DFT results

Q³ α-cristobalite SiO2(101) surface (4.9 SiOH nm⁻²), band of the O-H stretch of weakly hydrogen-bonded OH bonded to B (one mode per cell) at the reacting site before the step B-O-H* + HfCl4 → B-O-HfCl3* + HCl (earlier: BCl3 binds at O-H and loses Cl as HCl, then H2O replaces the grafted group's Cl with OH, releasing HCl (twice)), 1.6 nm² per periodic cell by GGA-PBEsol => mean length of the stretching bonds 0.980 Å